crystal & symmetry & theory & largest atomic moment [μB] & magnetisation [T] & lead of parallel spins over the best other order [meV per magnetic atom] \\
\hline
FeSbO$_4$ & No. 13 & r²SCAN & 3.92 & 0.00 & -37.1 \\